{"formula": "tetragonal FeCo4Al5", "sg": "P4/mmm", "xc": "r2SCAN meta-GGA", "formation energy per atom [eV atom⁻¹]": -0.5}